Formula & Symmetry & Method & Remark & net spin moment [μB per atom] \\
\hline
La4Pt3Ge4 & No. 12 & r2SCAN & - & 0.00 \\
ordered Ba0.5Sr0.5ZrO3 & No. 121 & r2SCAN & - & 0.00 \\
Na5TlIn2Ga2 & I-4 & r2SCAN & - & 0.00 \\
Tl4CuO2I2 & No. 72 & r2SCAN & - & 0.00 \\
Hg2RhTaO6 & No. 146 & r2SCAN & - & 0.00 \\
SrCo2H6 & P63/mcm & r2SCAN & the magnetic order is undecided & 0.22 \\
AgHgO2 & P21/c & r2SCAN & - & 0.00 \\
CsLaCl4 & Cmc21 & r2SCAN0 & - & 0.00 \\
BiMgO2Br & P21/m & r2SCAN & - & 0.00 \\
LiBe2BS4 & Pc & PBE & - & 0.00 \\
BaTiFeH6 & No. 187 & r2SCAN & the magnetic order is undecided & 0.00 \\
Pb2TiTeO6 & No. 99 & r2SCANh & - & 0.00 \\
CNSBr & P21 & r2SCAN+D4 & - & 0.00 \\
ordered In0.5Ga0.5Te & No. 186 & r2SCAN & - & 0.00 \\
CuAu7 & No. 146 & r2SCAN & - & 0.00 \\
V2Be2SiB & No. 63 & r2SCAN & - & 0.00 \\